Calculated properties

Formula	Symmetry	Theory	Volume [Å³/atom]
Ca2YAgSe4	P2/m	MS0	25.4
Ta3WN4	P-6m2	rMS-RPBEl	10.6